{"compound": "amorphous InGaZnO4 (cooled at 3 K/ps)", "system": "Ga atom (bonded to 4 O; 3.25 Å from the defect) at an O vacancy (charge +2; the missing O was bonded to 1 In, 1 Ga and 2 Zn; nearest metals Zn at 1.8 Å, Zn at 1.8 Å, Ga at 2.7 Å, In at 3.0 Å and Zn at 3.0 Å)", "method": "HSE06 on r2SCAN geometries", "remark": "such values missed their lab check; a learned potential made the glass; includes a lasting rearrangement of the glass; the sign means little, as η is near 1", "quadrupole coupling C_Q of ⁷¹Ga [MHz]": 6.1}